Simulation summary

crystal  symmetry  theory  result
AgCuSiS3  P2_1  r2SCANh  net spin moment 0.00 Bohr magnetons per atom
Co5NiPt2  P4/mmm  r2SCAN  crystal density 12.80 g/cc; decomposition energy (negative if stable) 31 meV per atom; cohesive energy per atom 5.04 eV per atom; Fermi-level density of states 0.89 per eV per atom